Simulation summary

1. RbYbSe2 (#166), ε_biax = -0.5% in the (0001) plane: mBJ (remark: 4f levels left out) calculated minimum vertical band gap 3.853 eV
2. zinc sulphide (#186), [11-20] axis strained by +2.4%, remaining dimensions unchanged: HSE06 calculated minimum vertical band gap 3.245 eV [measured: unstrained ZnS (β, F-43m): band gap 3.6 eV (0 K)]